DFT results

[r2SCAN meta-GGA] amorphous indium-gallium oxide (2:1 In:Ga), Ga atom (bonded to 4 O; 2.15 Å from the defect) at an O vacancy (charge +2; the missing O was bonded to 3 Ga; nearest metals Ga at 2.2 Å, Ga at 2.5 Å, Ga at 2.6 Å, Ga at 2.8 Å and Ga at 3.1 Å) (remark: such values missed their lab check; a learned potential made the glass; the structure isn't a minimum in HSE06): ⁷¹Ga quadrupolar coupling constant C_Q = -15.1 MHz, ηQ = 0.57
[r2SCAN meta-GGA] amorphous gallium-zinc oxide (1:1 Ga:Zn), Ga atom (bonded to 4 O; 3.98 Å from the defect) at interstitial H (charge +1; as a hydroxyl; nearest metals Zn at 2.4 Å, Ga at 2.4 Å, Zn at 2.4 Å, Ga at 2.6 Å and Zn at 3.0 Å) (remark: such values missed their lab check; a learned potential made the glass): ⁷¹Ga quadrupolar coupling constant C_Q = -18.4 MHz, ηQ = 0.71